| Formula | Symmetry | System | Method | Remark | Result | experiment |
|---|---|---|---|---|---|---|
| Sb2SeTe2 | - | 2D sheet | DFT-PBEsol | - | directionally averaged hole effective mass (harmonic mean) 0.226 m_0 | - |
| Mo2S3Se | - | 2D sheet, uniaxial strain ε_xx = +0.75%, x ∥ shortest lattice vector | DFT-PBE | doubtful | directionally averaged hole effective mass (harmonic mean) 3.146 m_0 | - |
| sodium lanthanum titanate (NaLaTi2O6) | Amm2 | (010) plane strained biaxially by +2.4% | DFT-PBEsol | doubtful | directionally averaged hole effective mass (harmonic mean) 1.299 m_0 | - |
| Zn6S5Se | P3m1 | - | DFT-r2SCAN | - | directionally averaged hole effective mass (harmonic mean) 0.464 m_0 | - |
| CaCdZn2O4 | Amm2 | - | DFT-r2SCAN | - | directionally averaged hole effective mass (harmonic mean) 0.737 m_0 | - |
| Sn3SiO8 | Immm | - | SCAN | - | directionally averaged hole effective mass (harmonic mean) 1.422 m_0 | - |
| MgZnSn2O6 | R3 | - | DFT-PBE | - | directionally averaged hole effective mass (harmonic mean) 2.049 m_0 | - |
| ScGaAl2N4 | P-42m | shear strain of +2.25% between the [001] and [100] directions | DFT (LDA) | doubtful | directionally averaged hole effective mass (harmonic mean) 2.251 m_0 | - |
| ScIn2AlO6 | P-6m2 | using the ScGa2AlO6 cell parameters | r²SCAN+rVV10 | doubtful | directionally averaged hole effective mass (harmonic mean) 2.432 m_0 | - |
| GaAlO3 | R3c | uniaxially strained by +3% along [0001] | DFT-PBEsol | - | directionally averaged hole effective mass (harmonic mean) 1.415 m_0; strain energy per atom 8.433 meV per atom; uniaxial stress (tension positive) 10.19 GPa | - |
| YInAlN3 | C2/m | - | DFT-PBEsol | - | directionally averaged hole effective mass (harmonic mean) 0.600 m_0 | - |
| Mg2GeO4 | P-3m1 | -1% biaxial strain in the (0001) plane | DFT-PBE | doubtful | directionally averaged hole effective mass (harmonic mean) 5.611 m_0 | - |
| Zn3STe2 | P3m1 | - | DFT-PBEsol | - | directionally averaged hole effective mass (harmonic mean) 0.191 m_0 | - |
| Ba4PbSn5O15 | P4/mmm | shear strain of +2.25% between the [100] and [001] directions | LAK | doubtful | directionally averaged hole effective mass (harmonic mean) 1.303 m_0 | - |
| Ga4PSb2As | Pm | - | PBEsol+D3(BJ) | doubtful: the gap is so narrow that the bands may be inverted | directionally averaged hole effective mass (harmonic mean) 0.239 m_0 | - |
| KScSn2O6 | Pmm2 | - | DFT-r2SCAN | doubtful | directionally averaged hole effective mass (harmonic mean) 2.946 m_0 | - |
| HfWO5 | Pmc21 | - | DFT-r2SCAN | doubtful | directionally averaged hole effective mass (harmonic mean) 5.409 m_0 | - |
| In2Ga4P5As | Cm | uniaxially strained by -3.6% along [100] | PBE+D3(BJ) | - | directionally averaged hole effective mass (harmonic mean) 0.234 m_0 | - |
| cubic strontium tin oxide | - | pressure: 8 GPa | DFT-r2SCAN | doubtful | directionally averaged hole effective mass (harmonic mean) 0.991 m_0 | - |
| calcite-type zinc(II) carbonate | - | pressure: 15 GPa | DFT-r2SCAN | - | directionally averaged hole effective mass (harmonic mean) 1.587 m_0 | - |
| Mo4SeS7 | Cm | (001) plane strained biaxially by +0.75% | PBE+D3(BJ) | - | directionally averaged hole effective mass (harmonic mean) 0.765 m_0; strain energy per atom 0.698 meV per atom; ⟨σ_∥⟩ (tension positive) 1.046 GPa | - |
| LaYAl2O6 | P4/mmm | - | DFT-PBEsol | doubtful | directionally averaged hole effective mass (harmonic mean) 0.838 m_0 | - |
| Ga2BAl3N6 | P31m | - | DFT (LDA) | - | directionally averaged hole effective mass (harmonic mean) 0.594 m_0 | - |
| SnMgGe2N4 | Cm | - | DFT-PBEsol | - | directionally averaged hole effective mass (harmonic mean) 0.807 m_0 | - |
| lithium metathiogermanate (Li2GeS3) | Cc | - | optB88-vdW | doubtful | directionally averaged hole effective mass (harmonic mean) 0.809 m_0 | - |
| zinc metasilicate (ZnSiO3) | Ibam | - | DFT-PBE | - | directionally averaged hole effective mass (harmonic mean) 1.610 m_0 | - |
| SrBiCuS3 | Cmcm | - | DFT-PBE | doubtful | directionally averaged hole effective mass (harmonic mean) 5.502 m_0 | - |
| PbZnO2 | P4/nmm | +3% biaxial strain in the (001) plane | DFT-r2SCAN | doubtful | directionally averaged hole effective mass (harmonic mean) 0.770 m_0 | - |
| cuprite (red copper oxide) | - | (001) plane strained biaxially by +1.2% | PBEsol+D3(BJ) | - | directionally averaged hole effective mass (harmonic mean) 0.352 m_0; strain energy per atom 0.058 meV per atom; ⟨σ_∥⟩ (tension positive) -0.054 GPa | unstrained Cu2O (Pn-3m): hole mass = 0.7 m_e |
| magnesium germanium nitride (MgGeN2) | R-3m | - | DFT-PBE | doubtful: the gap is so narrow that the bands may be inverted | directionally averaged hole effective mass (harmonic mean) 1.027 m_0 | - |
| Sc2F3Br3 | R3 | - | vdW-DF-cx | doubtful | directionally averaged hole effective mass (harmonic mean) 0.943 m_0 | - |
| SnPbHf2O6 | Amm2 | +1% biaxial strain in the (010) plane | DFT-r2SCAN | - | directionally averaged hole effective mass (harmonic mean) 0.632 m_0; strain energy per atom 1.962 meV per atom; ⟨σ_∥⟩ (tension positive) 2.414 GPa | - |